Calculated properties

Sb4Se3Te3 (010) surface [C2/m, No. 12], 6.2 Å thick film by DFT-LDA -> E_vac − E_F 4.84 eV
BaHfNi4Al6 [P6/mmm, No. 191], platinum at the nickel position (Pt_Ni) (site 1 of 2), 1 out of 12 by DFT (PBE) (remark: doubtful: it includes the strain energy of another functional's geometry) -> energy of substitution -1.05 eV
Bi2Te2Se [R-3m], sheet, 2 layers by PBE+D3(BJ) -> ionization potential 5.05 eV
palladium ditelluride (10-10) surface [P-3m1, No. 164], 17.7 Å thick film by rev-vdW-DF2 -> N(E) within ~0.2 eV of E_F 0.453 states/eV per atom
BaS2 [Cmmm], (100) surface, 6.5 Å film by PET-MAD-S 1.6 (machine-learned potential) -> surface formation energy 1.01 J/m^2
In2TeSe [R3m, No. 160], 2D sheet, 2L by r2SCAN+D3(BJ) -> orientationally averaged effective hole mass (harmonic average) 2.291 mₑ
In3Al2GaN6 [C2/m, No. 12] by DFT (PBEsol) -> orientationally averaged effective hole mass (harmonic average) 0.569 mₑ
Zr2In3Al3 [P-4m2, No. 115] by DFT-LDA -> N(E) within ~0.4 eV of E_F 0.482 states/eV per atom
anti-rutile dititanium nitride (001) surface, 4.5 Å thick film by r2SCAN meta-GGA -> N(E) within ~0.2 eV of E_F 1.018 states/eV per atom
TiWGe2Si2 [F222], (110) surface, 8.2 Å film by r2SCAN+D3(BJ)-ATM -> E_vac − E_F 4.24 eV
TiB [Pnma], (001) surface, 6.8 Å film by revPBE -> calculated band gap 0.00 eV; vs measured: bulk TiB (Pnma): band gap 0 eV (a metal, no gap)
AgAl6 [R-3], (11-20) surface, 11.3 Å film by DFT-LDA -> E_vac − E_F 4.32 eV